Crystal & Symmetry & Functional & Remark & Formation energy from the elements [eV per atom] \\
\hline
Sc₄AgZn₂In & R-3m & r²SCAN & - & -0.4 \\
TiBiO₃ & R-3c & vdW-DF2 & - & -2.3 \\
MnCoB2 & Pmc21 & HSE06 & doubtful: it includes the strain energy of another functional's geometry & 0.0 \\
SiGe₈C & R3m & r²SCAN & - & 0.3 \\
InAl₃SbAs₃ & P3m1 & WC & doubtful: it includes the strain energy of another functional's geometry & -0.3 \\
In₂GeSTe₂ & P3m1 & r²SCAN+SOC & doubtful: it includes the strain energy of another functional's geometry & -0.3 \\
La₂NiTiO₆ & R-3 & r²SCAN & not the ground state & -3.2 \\
Mn₇Si & Fm-3m & r²SCAN & - & 0.1 \\
C₈H₅ClAs₄ & P-1 & r²SCAN+D4 & - & 0.3 \\
Ba₄Cu₈SnBiAs₆ & I-42m & GAM & - & -0.2 \\
La₃AsS₃ & P2₁/m & WC & doubtful: it includes the strain energy of another functional's geometry & -2.0 \\
Ge3Sn2S3Se7 & P3m1 & r²SCAN+rVV10 & - & -0.3 \\